* L12 PtCu3, Nb replacing Pt (Nb_Pt), 1 of 8 replaced: DFT-r2SCAN energy of substitution 1.53 eV